Computed values

ordered GaAs0.5Sb0.5(110) surface (Pmn21, no. 31), t_film = 8.1 Å
functional: SevenNet-l3i5+D3(BJ) (machine-learned potential)
E_surf: 0.80 J m-2

AlNbC2 (R-3m), (11-20) surface, 7.8 Å film
functional: HSE06 hybrid DFT
workfunction: 4.68 eV

CaTi2Ir3(101) surface (P4/mmm, no. 123), t_film = 8.7 Å
functional: r2SCAN meta-GGA
E_surf: 2.24 J m-2

Sc4ZrRh5(110) surface (P4/mmm, no. 123), t_film = 9.0 Å
functional: DFT (PBEsol)
DOS near EF (about ±0.2 eV): 0.618 states/eV per atom

ordered NiSe0.5S1.5 (P-3m1, no. 164), ultrathin sheet, number of layers: 1
functional: rVV10
electron affinity (EA): 5.30 eV

TaW3S4Se4 (Cm, no. 8)
functional: r2SCAN+D3(BJ)
cell parameter a: 25.32 Å
length of lattice vector b: 3.277 Å
c-axis lattice parameter: 5.668 Å

In4AlN3P2(11-20) surface (R3m, no. 160), t_film = 5.5 Å
functional: BEEF-vdW
remark: doubtful: it includes the strain energy of another functional's geometry
E_surf: 0.57 J m-2

PtAu(10-10) surface (P63/mmc, no. 194), t_film = 12.1 Å
functional: HSE06 hybrid DFT
remark: doubtful
workfunction: 5.51 eV

CsRb3Na2As2 (P3m1, no. 156)
functional: r2SCAN+D3(BJ)
theoretical bandgap energy: 0.51 eV

CaScAu4Al2 (R-3m, no. 166), point defect Sc_Ca[0], pure-element reservoirs, 32-atom supercell
functional: r2SCAN+SOC
remark: doubtful: it includes the strain energy of another functional's geometry
ΔEf: -0.07 eV

LaPtGe3(110) surface (P2/m, no. 10), t_film = 12.0 Å
functional: r2SCAN meta-GGA
workfunction: 3.73 eV

Zr5TaN6 (Pm, no. 6), point defect As_N (next to 1 Ta and 5 Zr), 1 of 12 replaced
functional: r2SCAN+D3(BJ)
DOS near EF (about ±0.4 eV): 0.320 states/eV per atom

HgBr2 (P-3m1, no. 164), ultrathin sheet, N = 4 layers
functional: r2SCAN+D3(BJ)
electron affinity (EA): 5.14 eV

Cs2CuAgCrTe4 (Cm, no. 8)
functional: AM05
remark: doubtful: it includes the strain energy of another functional's geometry
energy relative to the composition-weighted average of Cs2Cu2CrTe4 and Cs2Ag2CrTe4 in their C2/m forms: 9.961 meV per atom

BaPb3(0001) surface (R-3m, no. 166), t_film = 5.7 Å
functional: rev-vdW-DF2
workfunction: 2.90 eV

NiPt(11-20) surface (P3m1, no. 156), t_film = 6.7 Å
functional: DFT-LDA
remark: doubtful: it includes the strain energy of another functional's geometry
E_surf: 2.78 J m-2

LiMn2Rh3 (P4/mmm, no. 123)
functional: optB88-vdW
DOS near EF (about ±0.4 eV): 0.907 states/eV per atom
degree of spin polarisation around EF: 55.75 %
largest on-site spin moment: 3.187 μB

La3Ag4Sn2Ge2 (C2/m), (110) surface, 19.4 Å film
functional: r2SCAN+SOC
DOS near EF (about ±0.2 eV): 0.419 states/eV per atom

TiPd5Cu2(100) surface (I4/mmm, no. 139), t_film = 5.9 Å
functional: HSE06 hybrid DFT
DOS near EF (about ±0.2 eV): 0.359 states/eV per atom

Pt4S2Se3Te3, point defect Bi_Te (site 1 of 3) in a sheet, 1 of 6 replaced
functional: rVV10
substitution energy E_sub: 0.12 eV

ordered Al0.25In0.75Br3 (C2, no. 5)
functional: PBEsol+D3
remark: doubtful: it includes the strain energy of another functional's geometry
formation energy per atom: -1.22 eV per atom

RbLiCdS2 (C2/m), (010) surface, 6.3 Å film
functional: r2SCAN+D3(BJ)-ATM
ionisation energy: 4.50 eV

BaCuN (P42/mmc, no. 131), point defect Mg_Cu, 1 of 8 replaced
functional: DFT (PBEsol)
DOS near EF (about ±0.4 eV): 0.278 states/eV per atom

CaNi4Si6(001) surface (I-42m, no. 121), t_film = 4.2 Å
functional: DFT-LDA
remark: doubtful: it includes the strain energy of another functional's geometry
E_surf: 1.76 J m-2

BiSb5Se6Te3 (P1), neutral Sb vacancy (site 1 of 5), 30-atom cell
functional: r2SCAN+D3(BJ)
average outward relaxation of the first-neighbor shell around the defect: 0.053 Å
maximum host-atom displacement: 0.325 Å

Pt5Ag (P4/mmm, no. 123)
functional: r2SCAN meta-GGA
DOS near EF (about ±0.4 eV): 1.159 states/eV per atom

ZrTiNi2Ge2(11-20) surface (R3m, no. 160), t_film = 8.1 Å
functional: r2SCAN meta-GGA
electron affinity (EA): 3.88 eV

Sn2Pt2SSe7 (Cm, no. 8), ultrathin sheet, number of layers: 1
functional: HSE06 hybrid DFT
conduction-band effective mass: 0.45 m0

Zr3S2Se3Te (Cm), sheet, 1 layer
functional: r2SCAN+D3(BJ)
formation energy per atom: -1.50 eV per atom

Zr3TiN (C2/m, no. 12)
functional: r2SCAN meta-GGA
cell parameter a: 7.494 Å
length of lattice vector b: 9.956 Å
c-axis lattice parameter: 6.045 Å
D_calc: 6.082 g/cm^3
average nearest-neighbor distance: 2.169 Å
conventional unit cell angle β: 125.7 deg

MnRhP(010) surface (Pnma, no. 62), t_film = 3.6 Å
functional: DFT (PBEsol)
DOS near EF (about ±0.2 eV): 0.566 states/eV per atom
degree of spin polarisation around EF: -32.01 %
largest on-site spin moment: 3.178 μB

FrLuS2(11-20) surface (P63/mmc, no. 194), t_film = 7.9 Å
functional: HSE12
remark: doubtful: it includes the strain energy of another functional's geometry
E_surf: 0.44 J m-2